When Mg$_2$SeTe [#166] is calculated with MACE-MPA-0 (machine-learned potential), the volume is 23.6 Å³ per atom.